First-principles data

Calculations on ordered SrTe<sub>1.5</sub>Se<sub>0.5</sub> (P1, no. 1) with HSE (remark: doubtful: it includes the strain energy of another functional's geometry) yield an E<sub>mix</sub> (ref. SrSe<sub>2</sub> and SrTe<sub>2</sub>, both C2/c) of 33.78 meV atom⁻¹.